r2SCAN-D4//ωB97X-D3(BJ) predicts that the gas-phase reaction MoO2Br2 + SiF(OH)(OSiH3)2 → MoO2(OSiF(OSiH3)2)Br + HBr (second reactant: a molecular model of a silanol beside a fluoride; surface modeled: silica) (remark: not checked against measurements) has an enthalpy change from reactants to products at 298 K of 9.1 kJ mol⁻¹.

PBE0-D3(BJ)//ωB97X-D3(BJ) gives the gas-phase protolysis Ni(acac)2 + CH3OH → Ni(CH3O)(acac) + Hacac (Hacac: acetylacetone (enol), acac: acetylacetonate) (remark: the same calculation in ωB97M-V missed its lab check on transition metals' reaction enthalpies; a ground state's spin is unsure) an enthalpy change from reactants to products at 298 K of 99.0 kJ mol⁻¹.

CCSD(T)//PBE0-D3(BJ) gives the gas-phase reaction GeMe4 + NH3 → GeMe3(NH2) + CH4 (remark: not checked against measurements) a reaction enthalpy change, ΔH<sub>rxn</sub> (298 K) of -24.1 kJ mol⁻¹.

r2SCAN-D4//PBE0-D3(BJ) gives the gas-phase reaction Al(Me-amd)(C2H5)2 → AlH(Me-amd)(C2H5) + C2H4 (Me-amd: N,N'-dimethylacetamidinate) (remark: the same calculation in ωB97M-V missed its lab check) a molar enthalpy of reaction at 298 K of 126.4 kJ mol⁻¹.